When orthorhombic Ba3Si2Ge2 (space group Immm) is calculated with r2SCAN meta-GGA, the electronic DOS in a window of about ±0.2 eV centered on the Fermi energy is 0.504 states/eV per atom.
When tetragonal MgHf4N5 (space group I4/m) (-0.75% uniaxial strain parallel to [001]) is calculated with r2SCAN meta-GGA, the electronic DOS in a window of about ±0.2 eV centered on the Fermi energy is 0.197 states/eV per atom, the ΔE vs. the undeformed cell is 1.184 meV per atom and the σ (uniaxial, tension positive) is -4.347 GPa.
When Cu2Ge (space group P-62m) is calculated with TM, the electronic DOS in a window of about ±0.2 eV centered on the Fermi energy is 0.298 states/eV per atom.
We ran r2SCAN meta-GGA on MoCd6 (space group Fm-3m) (remark: doubtful) and found that its electronic DOS in a window of about ±0.2 eV centered on the Fermi energy is 0.425 states/eV per atom, its spin polarisation near the Fermi level is -62.82 % and its maximum spin magnetic moment on a single atom is 0.235 μ_B.
When rhombohedral CuAuSn6 (space group R-3) is calculated with SG4, the electronic DOS in a window of about ±0.2 eV centered on the Fermi energy is 0.446 states/eV per atom.
When CeIrAl4Ga2 (space group P4/mmm) (at 1.5 GPa) is calculated with r2SCAN meta-GGA, the electronic DOS in a window of about ±0.2 eV centered on the Fermi energy is 0.685 states/eV per atom.
We ran HSE06 hybrid DFT on orthorhombic Zr4Ti2WBi (space group Amm2) and found that its electronic DOS in a window of about ±0.2 eV centered on the Fermi energy is 0.493 states/eV per atom.
We ran optB88-vdW on tetragonal Ti2MnIr2PdAl2 (space group P-4m2) ((001) in-plane biaxial strain of +1.6%) and found that its electronic DOS in a window of about ±0.2 eV centered on the Fermi energy is 0.361 states/eV per atom.
When orthorhombic Zr2BiSb3 (space group Fmm2) is calculated with HSE06 hybrid DFT, the electronic DOS in a window of about ±0.2 eV centered on the Fermi energy is 0.131 states/eV per atom.
We ran HSE06 hybrid DFT on tetragonal Ga2AlP2As (space group I4/mmm) and found that its electronic DOS in a window of about ±0.2 eV centered on the Fermi energy is 0.355 states/eV per atom.
We ran MGGAC on Hf2CSe MAX phase and found that its electronic DOS in a window of about ±0.2 eV centered on the Fermi energy is 0.170 states/eV per atom.
When CaCo2Ga2 (space group I4/mmm) (on the lattice of CaCo2Si2) is calculated with LAK, the electronic DOS in a window of about ±0.2 eV centered on the Fermi energy is 0.583 states/eV per atom.
When orthorhombic Hf2ZrMoN2 (space group Amm2) is calculated with GGA-PBEsol, the electronic DOS in a window of about ±0.2 eV centered on the Fermi energy is 0.498 states/eV per atom.
We ran GGA-PBEsol on EuMg5 (space group Cmmm) (remark: not the ground state; doubtful) and found that its electronic DOS in a window of about ±0.2 eV centered on the Fermi energy is 0.953 states/eV per atom.
When cubic Ru (space group Fm-3m) ((111) in-plane biaxial strain of +1%) is calculated with DFT-LDA, the electronic DOS in a window of about ±0.2 eV centered on the Fermi energy is 1.049 states/eV per atom, the ⟨vF⟩ is 6.972 10⁵ m/s, the ΔE vs. the undeformed cell is 6.005 meV per atom and the average in-plane normal stress (+ tensile, − compressive) is 7.436 GPa.
We ran BEEF-vdW on monoclinic Co5NiGe4 (space group Pm) and found that its electronic DOS in a window of about ±0.2 eV centered on the Fermi energy is 0.858 states/eV per atom, its spin polarisation near the Fermi level is -18.27 % and its maximum spin magnetic moment on a single atom is 0.965 μ_B.
We ran DFT-LDA on Mn2Ga2Si (space group P-3m1) (-1% biaxial strain in the (0001) plane) and found that its electronic DOS in a window of about ±0.2 eV centered on the Fermi energy is 0.773 states/eV per atom, its spin polarisation near the Fermi level is -2.92 %, its maximum spin magnetic moment on a single atom is 1.356 μ_B, its MAE per atom (> 0 for easy axis) is 0.095 meV per atom, its magnetocrystalline anisotropy energy per unit volume (positive values favor an easy axis) is 1.158 MJ/m³ and its atomic orbital magnetic moment (most magnetic element) is 0.029 μ_B.
We ran r2SCAN meta-GGA on tetragonal Ta5Se4 (space group I4/m) and found that its electronic DOS in a window of about ±0.2 eV centered on the Fermi energy is 0.472 states/eV per atom.
We ran HSE06 hybrid DFT on Ca2Pd4As3Sb (space group P-4m2) and found that its electronic DOS in a window of about ±0.2 eV centered on the Fermi energy is 0.406 states/eV per atom.
When GaB4AsSb4 (space group Cm) (-2.4% biaxial strain in the (001) plane) is calculated with mBEEF, the electronic DOS in a window of about ±0.2 eV centered on the Fermi energy is 0.037 states/eV per atom.
When trigonal Ni3Zn2Sn (space group P-3m1) (applied [11-20]–[0001] shear of +3.6%) is calculated with GGA-PBEsol, the electronic DOS in a window of about ±0.2 eV centered on the Fermi energy is 0.504 states/eV per atom, the ΔE vs. the undeformed cell is 1.909 meV per atom and the shear component of the stress tensor is 1.333 GPa.
When trigonal MoW2Se3Te3 (space group P3m1) (at 3 GPa) is calculated with optB88-vdW, the electronic DOS in a window of about ±0.2 eV centered on the Fermi energy is 0.370 states/eV per atom.
We ran PBEsol+U on delafossite PdCoO2 (space group R-3m) (+2% uniaxial strain along [0001]) and found that its electronic DOS in a window of about ±0.2 eV centered on the Fermi energy is 0.139 states/eV per atom, its ΔE vs. the undeformed cell is 6.405 meV per atom and its σ (uniaxial, tension positive) is 10.07 GPa.
When orthorhombic La4CoPdN4 (space group Cmmm) is calculated with r2SCAN meta-GGA, the electronic DOS in a window of about ±0.2 eV centered on the Fermi energy is 0.244 states/eV per atom, the spin polarisation near the Fermi level is -25.97 % and the maximum spin magnetic moment on a single atom is 1.666 μ_B.